Calculated properties

crystal & space group & theory & result \\
\hline
Cu2NiO4 & I41/a & r²SCAN+U & modulus of rigidity 62.0 GPa; Young's modulus (Y) 163 GPa; Poisson ratio (ν) 0.32; D$_{calc}$ 6.16 g/cm³; bulk modulus B 148 GPa; universal anisotropy 1.2 \\
Nb1 Po2 & R3m & r²SCAN+rVV10 & lightness (L*) 69; a* -1; CIELAB yellow-blue coordinate b* -6; CIE 1976 a,b chroma 6 \\